Calculated properties

We ran r2SCAN with HSE06 band edges on a substitutional Sn impurity at the Bi site (Sn_{Bi}) in Sr2Bi2O2Se3 (C2/m) (defect formation energy minimized over growth conditions) (remark: further charges may be stable) and found that its formation energy in the +1 charge state with the Fermi level at the valence band maximum is 0.64 eV, its formation energy in the 0 charge state with the Fermi level at the valence band maximum is 1.17 eV and its formation energy in the -1 charge state with the Fermi level at the valence band maximum is 1.60 eV. When the (001) surface of Sr2Cu3O4Cl2 (I4/mmm) (terminated by half a plane of Cl over Sr) is calculated with DFT-r2SCAN, the isotropic surface stress f (tensile positive) is 0.2 N/m. When the copper zirconium fluoride Cu2ZrF8 (I222) is calculated with DFT-r2SCAN, the net spin moment is 0.00 μB/atom. When the (101) surface of titanium silicide Ti5Si3 (I4/mcm) (terminated by Ti over Si) is calculated with DFT-r2SCAN, the vacuum work function is 3.66 eV. Experimentally, Ti5Si3 (P63/mcm) has a work function of 3.71 eV.